Simulation summary

- GeBiSbTe4, sheet, +1% biaxial strain in its plane: r²SCAN+rVV10 (remark: doubtful) valence band maximum below the vacuum level 4.94 eV